DFT results

vdW-DF2 gives the (100) surface plane of CrRbCl3 (space group C2/c) (12.0 Å thick) (remark: not the ground state) an electron affinity (EA) of 3.36 eV. HSE06 hybrid DFT gives tellurium at the phosphorus position (next to 3 Al and 1 In) in AlIn5P2As4 (space group P3m1) (substitution level 1/8) a theoretical largest E_g near the Fermi energy of 0.651 eV and a theoretical highest occupied to lowest unoccupied eigenvalue gap of 0.000 eV. r2SCAN+SOC predicts that ZnCuIrSr (space group R3m) has a density of electronic states g(E) within roughly 0.4 eV on either side of the Fermi level of 0.444 states/eV per atom. AM05 predicts that platinum at the palladium position (next to 4 Pd and 8 V) in Pd3V2 (space group I4/mmm) (substitution level 1/15) (remark: doubtful: it includes the strain energy of another functional's geometry) has a substitution energy E_sub of -0.78 eV.